Calculated properties

Crystal & Space group & Functional & K$_0$ [GPa] \\
\hline
Ba$_3$SiSe$_3$SO & Cm, #8 & GGA-PBEsol & 36 \\
Ti6PtTe2 & P-62m & PET-OMat-S (machine-learned potential) & 119 \\
VNbP2 & Pmc21 & GGA-PBEsol & 169 \\
Al$_2$InAsSb$_2$ & P3m1, #156 & BEEF-vdW & 46 \\
TaW$_4$Nb intermetallic & P$\bar{3}$m1, #164 & GGA-PBEsol & 279 \\
AlInPAs & R3m, #160 & PET-OMAD-S (machine-learned potential) & 65 \\
Ba$_4$O$_3$ (barium oxide) & P$\bar{4}$3m, #215 & PET-OMat-S+D3(BJ) (machine-learned potential) & 31 \\
Ge$_4$STe$_3$ & C2/m, #12 & PET-OMat-S (machine-learned potential) & 48 \\
CuPdSn$_8$ intermetallic & C222, #21 & GGA-PBEsol & 65 \\
Zr2C & R-3m & GGA-PBEsol & 126 \\
langasite-type Ca$_3$Al$_3$Si$_2$TaO$_{14}$ & - & SevenNet-0 (machine-learned potential) & 100 \\
LiAgCaPbBr6 & R3 & MACE-MPA-0 (machine-learned potential) & 23 \\